| Crystal | Functional | Remark | Result |
|---|---|---|---|
| In0.3125Ga0.6875As/AlAs on In0.25Al0.75As(001) | HSE06 + SOC | - | band offset CBM(AlAs) − CBM(In0.3125Ga0.6875As) 0.503 eV; band offset VBM(In0.3125Ga0.6875As) − VBM(AlAs) 0.520 eV; calculated band gap of In0.3125Ga0.6875As 0.801 eV; calculated band gap of AlAs 1.82 eV |
| interface of Hg0.625Zn0.375S0.8125Te0.1875 with Zn0.0625Cd0.9375S, pseudomorphic on Zn0.0625Cd0.9375S(001) | HSE06 + SOC | - | band offset CBM(Zn0.0625Cd0.9375S) − CBM(Hg0.625Zn0.375S0.8125Te0.1875) 0.499 eV; band offset VBM(Hg0.625Zn0.375S0.8125Te0.1875) − VBM(Zn0.0625Cd0.9375S) 0.767 eV; calculated band gap of Hg0.625Zn0.375S0.8125Te0.1875 0.883 eV; calculated band gap of Zn0.0625Cd0.9375S 2.15 eV |
| interface of β-Al0.5In0.25Ga1.25O3 with β-Al1.5Ga0.5O3, pseudomorphic on β-Al0.75Ga1.25O3(001) | a dielectric-dependent hybrid + SOC | - | band offset CBM(β-Al1.5Ga0.5O3) − CBM(β-Al0.5In0.25Ga1.25O3) 1.15 eV; calculated band gap of β-Al0.5In0.25Ga1.25O3 5.26 eV; calculated band gap of β-Al1.5Ga0.5O3 6.83 eV |
| interface of Si with Ge0.9375Sn0.0625, pseudomorphic on Si0.84375Ge0.15625(001) | HSE06 + SOC | - | band offset CBM(Ge0.9375Sn0.0625) − CBM(Si) 0.449 eV; band offset VBM(Si) − VBM(Ge0.9375Sn0.0625) -1.12 eV; calculated band gap of Si 1.03 eV; calculated band gap of Ge0.9375Sn0.0625 0.356 eV |
| interface of GaSb with In0.1875Al0.75Ga0.0625As0.8125Sb0.1875, pseudomorphic on AlAs0.55Sb0.45(001) | HSE06 + SOC | - | band offset CBM(In0.1875Al0.75Ga0.0625As0.8125Sb0.1875) − CBM(GaSb) -0.0347 eV; band offset VBM(GaSb) − VBM(In0.1875Al0.75Ga0.0625As0.8125Sb0.1875) 1.04 eV; calculated band gap of GaSb 0.650 eV; calculated band gap of In0.1875Al0.75Ga0.0625As0.8125Sb0.1875 1.66 eV |
| interface of In0.75Ga0.25As0.6875P0.3125 with In0.375Al0.625As, pseudomorphic on InP(001) | HSE06 + SOC | - | band offset CBM(In0.375Al0.625As) − CBM(In0.75Ga0.25As0.6875P0.3125) 0.668 eV; band offset VBM(In0.75Ga0.25As0.6875P0.3125) − VBM(In0.375Al0.625As) 0.186 eV; calculated band gap of In0.75Ga0.25As0.6875P0.3125 0.756 eV; calculated band gap of In0.375Al0.625As 1.61 eV |
| interface of Si0.09375Ge0.90625 with Si0.9375Ge0.0625, pseudomorphic on Si0.375Ge0.625(001) | HSE06 + SOC | - | band offset CBM(Si0.9375Ge0.0625) − CBM(Si0.09375Ge0.90625) -0.674 eV; band offset VBM(Si0.09375Ge0.90625) − VBM(Si0.9375Ge0.0625) 0.594 eV; calculated band gap of Si0.09375Ge0.90625 0.802 eV; calculated band gap of Si0.9375Ge0.0625 0.722 eV |
| interface of Hg0.25Zn0.75S0.125Te0.875 with MgS, pseudomorphic on Hg0.1875Cd0.8125S(110) | HSE06 + SOC | - | band offset CBM(MgS) − CBM(Hg0.25Zn0.75S0.125Te0.875) 0.338 eV; band offset VBM(Hg0.25Zn0.75S0.125Te0.875) − VBM(MgS) 2.45 eV; calculated band gap of Hg0.25Zn0.75S0.125Te0.875 1.20 eV; calculated band gap of MgS 3.98 eV |
| interface of In0.25Ga0.75As with Al0.4375Ga0.5625As, pseudomorphic on GaAs(001) | HSE06 + SOC | - | band offset CBM(Al0.4375Ga0.5625As) − CBM(In0.25Ga0.75As) 0.608 eV; band offset VBM(In0.25Ga0.75As) − VBM(Al0.4375Ga0.5625As) 0.358 eV; calculated band gap of In0.25Ga0.75As 0.950 eV; calculated band gap of Al0.4375Ga0.5625As 1.92 eV |
| interface of In0.5Al0.3125Ga0.1875As with GaAs0.3125Sb0.6875, pseudomorphic on InP(001) | HSE06 + SOC | - | band offset CBM(GaAs0.3125Sb0.6875) − CBM(In0.5Al0.3125Ga0.1875As) 0.304 eV; band offset VBM(In0.5Al0.3125Ga0.1875As) − VBM(GaAs0.3125Sb0.6875) -0.766 eV; calculated band gap of In0.5Al0.3125Ga0.1875As 1.11 eV; calculated band gap of GaAs0.3125Sb0.6875 0.652 eV |
| interface of GaAs with AlP, pseudomorphic on Al0.5Ga0.5As(001) | HSE06 + SOC | - | band offset CBM(AlP) − CBM(GaAs) -0.329 eV; band offset VBM(GaAs) − VBM(AlP) 0.914 eV; calculated band gap of GaAs 1.29 eV; calculated band gap of AlP 1.87 eV |
| interface of ZnO with Mg0.375Zn0.625O, pseudomorphic on Cd0.25Zn0.75O(0001) | HSE06 + SOC | - | band offset CBM(Mg0.375Zn0.625O) − CBM(ZnO) 0.579 eV; calculated band gap of ZnO 2.47 eV; calculated band gap of Mg0.375Zn0.625O 3.30 eV |
| Zn0.5625Cd0.4375Se/MgSe0.75Te0.25 on InP(001) | HSE06 + SOC | - | band offset CBM(MgSe0.75Te0.25) − CBM(Zn0.5625Cd0.4375Se) 0.916 eV; band offset VBM(Zn0.5625Cd0.4375Se) − VBM(MgSe0.75Te0.25) 0.143 eV; calculated band gap of Zn0.5625Cd0.4375Se 1.78 eV; calculated band gap of MgSe0.75Te0.25 2.84 eV |
| interface of In0.125Al0.3125Ga0.5625As with ZnSe, pseudomorphic on Ge(110) | HSE06 + SOC | this method failed a lab check: barrier for electrons | band offset CBM(ZnSe) − CBM(In0.125Al0.3125Ga0.5625As) -0.155 eV |
| interface of GaAs0.5P0.5 with ZnSe, pseudomorphic on Ge(110) | HSE06 + SOC | this method failed a lab check: barrier for electrons | band offset CBM(ZnSe) − CBM(GaAs0.5P0.5) -0.0970 eV |
| interface of Al0.8125Ga0.1875N with GaN, pseudomorphic on AlN(0001) | HSE06 + SOC | - | band offset CBM(GaN) − CBM(Al0.8125Ga0.1875N) -1.07 eV; calculated band gap of Al0.8125Ga0.1875N 5.18 eV; calculated band gap of GaN 3.32 eV |
| interface of MgS0.0625Te0.9375 with MgTe, pseudomorphic on CdTe(001) | HSE06 + SOC | - | band offset CBM(MgTe) − CBM(MgS0.0625Te0.9375) 0.103 eV; band offset VBM(MgS0.0625Te0.9375) − VBM(MgTe) 0.0178 eV; calculated band gap of MgS0.0625Te0.9375 2.81 eV; calculated band gap of MgTe 2.93 eV |
| interface of In0.1875Al0.125Ga0.6875As with GaAs0.8125Sb0.1875, pseudomorphic on GaAs(001) | HSE06 + SOC | - | band offset CBM(GaAs0.8125Sb0.1875) − CBM(In0.1875Al0.125Ga0.6875As) 0.0519 eV; band offset VBM(In0.1875Al0.125Ga0.6875As) − VBM(GaAs0.8125Sb0.1875) -0.292 eV; calculated band gap of In0.1875Al0.125Ga0.6875As 1.23 eV; calculated band gap of GaAs0.8125Sb0.1875 0.989 eV |
| interface of In0.4375Ga0.5625As with In0.5Al0.3125Ga0.1875P, pseudomorphic on GaAs(001) | HSE06 + SOC | - | band offset CBM(In0.5Al0.3125Ga0.1875P) − CBM(In0.4375Ga0.5625As) 0.592 eV; band offset VBM(In0.4375Ga0.5625As) − VBM(In0.5Al0.3125Ga0.1875P) 0.822 eV; calculated band gap of In0.4375Ga0.5625As 0.784 eV; calculated band gap of In0.5Al0.3125Ga0.1875P 2.20 eV |
| interface of In0.6875Ga0.3125As with Al0.5Ga0.5As0.5625Sb0.4375, pseudomorphic on In0.25Ga0.75As(001) | HSE06 + SOC | - | band offset CBM(Al0.5Ga0.5As0.5625Sb0.4375) − CBM(In0.6875Ga0.3125As) 1.02 eV; band offset VBM(In0.6875Ga0.3125As) − VBM(Al0.5Ga0.5As0.5625Sb0.4375) -0.114 eV; calculated band gap of In0.6875Ga0.3125As 0.505 eV; calculated band gap of Al0.5Ga0.5As0.5625Sb0.4375 1.41 eV |
| interface of In0.3125Ga0.6875As0.125Sb0.875 with In0.5Al0.5As0.25Sb0.75, pseudomorphic on GaSb(001) | HSE06 + SOC | - | band offset CBM(In0.5Al0.5As0.25Sb0.75) − CBM(In0.3125Ga0.6875As0.125Sb0.875) 0.393 eV; band offset VBM(In0.3125Ga0.6875As0.125Sb0.875) − VBM(In0.5Al0.5As0.25Sb0.75) 0.256 eV; calculated band gap of In0.3125Ga0.6875As0.125Sb0.875 0.333 eV; calculated band gap of In0.5Al0.5As0.25Sb0.75 0.983 eV |
| interface of Al0.3125Ga0.6875As with ZnSe0.8125Te0.1875, pseudomorphic on GaAs(110) | HSE06 + SOC | this method failed a lab check: barrier for electrons | band offset CBM(ZnSe0.8125Te0.1875) − CBM(Al0.3125Ga0.6875As) -0.138 eV |
| interface of In0.25Ga0.75As0.3125P0.6875 with In0.3125Al0.6875P, pseudomorphic on GaAs(001) | HSE06 + SOC | - | band offset CBM(In0.3125Al0.6875P) − CBM(In0.25Ga0.75As0.3125P0.6875) -0.138 eV; band offset VBM(In0.25Ga0.75As0.3125P0.6875) − VBM(In0.3125Al0.6875P) 0.517 eV; calculated band gap of In0.25Ga0.75As0.3125P0.6875 1.71 eV; calculated band gap of In0.3125Al0.6875P 2.09 eV |
| Si0.03125Ge0.96875/Si0.625Ge0.375 on Si0.375Ge0.625(001) | HSE06 + SOC | - | band offset CBM(Si0.625Ge0.375) − CBM(Si0.03125Ge0.96875) -0.389 eV; band offset VBM(Si0.03125Ge0.96875) − VBM(Si0.625Ge0.375) 0.510 eV; calculated band gap of Si0.03125Ge0.96875 0.729 eV; calculated band gap of Si0.625Ge0.375 0.849 eV |